First-principles data

With PBE0-D3(BJ)/SMD//B3LYP-D4, we obtain for the reaction of the OH⁻ anion with Ge(SiH3)(OH)2–SiH3 (model compound for SiGe) that cleaves the Ge–Si linkage in water (6 further explicit waters, etchant at 1 mol/L, associative path) (remark: this method missed its lab check) a relative free energy of the product complex (PC) at 25 °C, with the sum of the isolated reactants set to zero of -15.9 kJ/mol.